{"compound": "(La, H)-codoped HfO2 in the antipolar Pbca structure (6.25% cation and 3.12% anion substitution, respectively)", "system": "fully relaxed, single Hf30La2O62H2 SQS", "method": "r²SCAN+rVV10", "effective coordination number of H": 2.9, "mean bond length of H [Å]": 2.093}
{"compound": "P21/c HfO2 co-doped with 3.12% Al on the cation sublattice and 1.56% H on the anion sublattice", "system": "fully relaxed, single Hf31AlO63H SQS", "method": "r²SCAN+rVV10", "effective coordination number of H": 2.3, "mean bond length of H [Å]": 2.109}